When a single W atom adsorbed on monolayer WS2 is calculated with HSE06+D3(BJ)//r2SCAN+rVV10 (remark: the same calculation in r2SCAN+rVV10 missed its lab check on metal adatoms; the adatom is metastable, as it's lower once it enters or rearranges the surface), the adsorption energy from the free atom (negative if bound) is -1.567 eV. We ran r2SCAN+rVV10 on isolated Pd_ad on θ-TaN(0001) (clean, Ta termination) (remark: this method missed its lab check on metal adatoms; the program warned about an electronic state; the slab's magnetism may be an artefact) and found that its adsorption energy from the free atom (negative if bound) is -5.385 eV. When an isolated gold adatom on a two-layer pseudomorphic gold film on the (0001) surface of ruthenium is calculated with r2SCAN+rVV10 (remark: this method missed its lab check on metal adatoms; the adatom is metastable, as it's lower once it enters or rearranges the surface; the added element's arrangement is assumed), the adsorption energy from the free atom (negative if bound) is -2.634 eV. When an Al monomer on the bare TiN(111) surface with Ti termination is calculated with r2SCAN+rVV10 (remark: this method missed its lab check on metal adatoms; the slab's magnetism may be an artefact), the adsorption energy from the free atom (negative if bound) is -3.814 eV. We ran RPBE on an adsorbed Ru monomer on Cu(111) stretched biaxially by 1.5% (remark: the same calculation in r2SCAN+rVV10 missed its lab check on metal adatoms) and found that its adsorption energy from the free atom (negative if bound) is -2.724 eV. When a single Mo atom adsorbed on the Cl-passivated Si(100)-2×1 surface with one Cl per dimer atom is calculated with HSE06+D3(BJ)//r2SCAN+rVV10 (remark: the same calculation in r2SCAN+rVV10 missed its lab check on metal adatoms; the adatom is metastable, as it's lower once it enters or rearranges the surface; it lies within the top layers, so is no ordinary adatom), the adsorption energy from the free atom (negative if bound) is -3.041 eV. When a Cu adatom on Mo(100) is calculated with DFT (PBEsol) (remark: the same calculation in r2SCAN+rVV10 missed its lab check on metal adatoms), the adsorption energy from the free atom (negative if bound) is -4.173 eV. When an isolated ruthenium adatom on a two-layer pseudomorphic ruthenium film on the (111) surface of rhodium is calculated with RPBE (remark: the same calculation in r2SCAN+rVV10 missed its lab check on metal adatoms; the added element's arrangement is assumed), the adsorption energy from the free atom (negative if bound) is -4.757 eV. We ran r2SCAN+rVV10 on a Mo adatom on Ag(111) (remark: this method missed its lab check on metal adatoms) and found that its adsorption energy from the free atom (negative if bound) is -1.944 eV. We ran r2SCAN+rVV10 on an isolated F adatom on the bare AlN(10-10) surface (remark: not checked against measurements) and found that its adsorption energy from the free atom (negative if bound) is -4.808 eV. When an isolated Ir adatom on Ir(111) with 0.25 ML of Ta substituted into the surface layer is calculated with RPBE (remark: the same calculation in r2SCAN+rVV10 missed its lab check on metal adatoms; the added element's arrangement is assumed), the adsorption energy from the free atom (negative if bound) is -5.356 eV. When a single Cu adatom on Co(0001) with 0.25 ML Sb substituted into the top layer is calculated with r2SCAN+rVV10 (remark: this method missed its lab check on metal adatoms; the added element's arrangement is assumed), the adsorption energy from the free atom (negative if bound) is -2.991 eV. We ran r2SCAN+rVV10 on H/β-Mo2N(001) (single adatom, clean surface) (remark: not checked against measurements; the slab's magnetism may be an artefact) and found that its adsorption energy from the free atom (negative if bound) is -2.823 eV. When a single Cu adatom on monolayer MoS2 under 3% of biaxial tension is calculated with r2SCAN+rVV10 (remark: this method missed its lab check on metal adatoms; may depend on the cell and k-mesh), the adsorption energy from the free atom (negative if bound) is -2.051 eV. When a single Ta adatom on W(110) is calculated with r2SCAN+rVV10 (remark: this method missed its lab check on metal adatoms), the adsorption energy from the free atom (negative if bound) is -7.470 eV. When a single W adatom on bare tetragonal W2N(001), of the β-Mo2N type is calculated with rev-vdW-DF2 (remark: the same calculation in r2SCAN+rVV10 missed its lab check on metal adatoms; the adatom is metastable, as it's lower once it enters or rearranges the surface; the surface is metastable, as it has a lower form), the adsorption energy from the free atom (negative if bound) is -6.369 eV. We ran rev-vdW-DF2 on a single Mg adatom on bare α-quartz SiO2(0001), closed by siloxane bridges (remark: the same calculation in r2SCAN+rVV10 missed its lab check on metal adatoms) and found that its adsorption energy from the free atom (negative if bound) is -0.123 eV. We ran DFT (PBEsol) on a single Co adatom on Al(111) (remark: the same calculation in r2SCAN+rVV10 missed its lab check on metal adatoms; functionals disagree on its spin) and found that its adsorption energy from the free atom (negative if bound) is -4.297 eV. We ran DFT (PBEsol) on an isolated Mn adatom on the bare GaN(10-10) surface (remark: the same calculation in r2SCAN+rVV10 missed its lab check on metal adatoms) and found that its adsorption energy from the free atom (negative if bound) is -2.517 eV. When a single Ru adatom on Os(0001) is calculated with DFT (PBEsol) (remark: the same calculation in r2SCAN+rVV10 missed its lab check on metal adatoms; functionals disagree on its spin), the adsorption energy from the free atom (negative if bound) is -6.595 eV. When an isolated Ag adatom on graphene is calculated with rev-vdW-DF2 (remark: the same calculation in r2SCAN+rVV10 missed its lab check on metal adatoms), the adsorption energy from the free atom (negative if bound) is -0.180 eV. When H/β-Si3N4(0001) (single adatom, clean surface) is calculated with DFT (PBEsol) (remark: not checked against measurements; the surface is metastable, as it has a lower form), the adsorption energy from the free atom (negative if bound) is -3.300 eV. We ran RPBE on a single Mo adatom on Ti(0001) with both in-plane lattice constants reduced by 1.5% (remark: the same calculation in r2SCAN+rVV10 missed its lab check on metal adatoms; functionals disagree on its spin) and found that its adsorption energy from the free atom (negative if bound) is -4.229 eV. We ran HSE06+D3(BJ)//r2SCAN+rVV10 on Rh/α-Al2O3(0001) (single adatom, clean surface) (remark: the same calculation in r2SCAN+rVV10 missed its lab check on metal adatoms) and found that its adsorption energy from the free atom (negative if bound) is -1.914 eV. We ran DFT (PBEsol) on a single Ru adatom on Ta(110) (remark: the same calculation in r2SCAN+rVV10 missed its lab check on metal adatoms) and found that its adsorption energy from the free atom (negative if bound) is -7.766 eV. When a single Mo adatom on bare CoSi2(111), ending in a Si-Co-Si trilayer is calculated with r2SCAN+rVV10 (remark: this method missed its lab check on metal adatoms), the adsorption energy from the free atom (negative if bound) is -6.008 eV.